Computed values

formula  system  method  remark  result
interfacial Nb in the Cu(111)/bcc-Ta(110) coincidence-lattice supercell  one solute per 0.78 nm² of interface, lattice-matched at 14:10 surface cells with a 10.2° twist, mismatch strain of 3.1% and -2.7% taken up by Ta  RPBE  the same calculation in r2SCAN missed its lab check; an idealized interface, with no sites tried inside the Ta; the conductor would break within itself first  solute-induced change in the work of separation per solute atom in the Rice-Wang model, solute on the Cu side after fracture (negative = embrittling) 0.64 eV
CHCCHCHO(ads) → CCHCHO(ads) + CH(ads) on Pt(111)  -  harmonic transition-state theory on optB88-vdW//rev-vdW-DF2  the same calculation in rev-vdW-DF2 missed its lab check on barriers; the saddle has no imaginary mode on a rigid slab  log10 of the forward rate constant in s⁻¹ at 200 °C 1.2; log10 of the forward rate constant in s⁻¹ at 300 °C 3.2; log10 of the forward rate constant in s⁻¹ at 400 °C 4.7; log10 of the reverse rate constant in s⁻¹ at 300 °C, per site at unit coverages -2.5